Computed values

crystal; system; theory; remark; result
(001)Si/SiO2 structure (model no. 3); "Si dangling bond (backed by three Si, a model of the Pb1 centre) (charge -1; 0.7 Å into the Si from the interface; nearest its centre are Si at 0.0 Å, Si at 2.3 Å and Si at 2.3 Å) in a stack"; PBEsol on HSE06 geometries; "atoms' shifts narrowly missed their lab check; one small model of the interface"; "defect-induced initial-state O 1s core-level shift for one atom 3.6 Å from the defect center -0.49 eV; defect-induced initial-state Si 2p core-level shift for one atom 3.6 Å from the defect center -0.29 eV; defect-induced initial-state Si 2p core-level shift for one atom 3.7 Å from the defect center -0.39 eV; mean defect-induced chemical shift of the silicon 2p binding energy (initial state, 2 atoms at 3.8 Å from the defect centre) -0.41 eV; defect-induced initial-state O 1s core-level shift for one atom 3.9 Å from the defect center -0.35 eV; defect-induced initial-state Si 2p core-level shift for one atom 3.9 Å from the defect center -0.42 eV"
(001)-oriented monoclinic HfO2 on amorphous SiO2; "O vacancy with added 2 H (charge +4; 0.9 Å into the amorphous SiO2 from the interface; nearest its centre are H at 1.0 Å, O at 1.5 Å and O at 1.8 Å) in a stack"; PBEsol on HSE06 geometries; "atoms' shifts narrowly missed their lab check; one small model of the interface; includes a wider rearrangement of the stack; atoms move off their sites; the passivant doesn't stay bonded at the defect; the defect has rebonded away from its first site"; "defect-induced initial-state O 1s core-level shift for one atom 3.0 Å from the defect center 0.99 eV; defect-induced initial-state Si 2p core-level shift for one atom 3.3 Å from the defect center 0.44 eV; defect-induced initial-state Si 2p core-level shift for one atom 3.4 Å from the defect center 1.09 eV; defect-induced initial-state O 1s core-level shift for one atom 3.4 Å from the defect center 0.57 eV; defect-induced initial-state O 1s core-level shift for one atom 3.6 Å from the defect center 3.80 eV; defect-induced initial-state Hf 4f core-level shift for one atom 3.7 Å from the defect center 1.05 eV"
N-incorporated SiO2 on 4H-SiC(11-20); "C dangling bond (backed by three Si) (charge -1; 0.7 Å into the 4H-SiC from the interface; nearest its centre are C at 0.0 Å, Si at 1.8 Å and Si at 1.8 Å) in a stack"; PBEsol on HSE06 geometries; "atoms' shifts narrowly missed their lab check; one small model of the interface"; defect-induced initial-state O 1s core-level shift for one atom 3.5 Å from the defect center -0.55 eV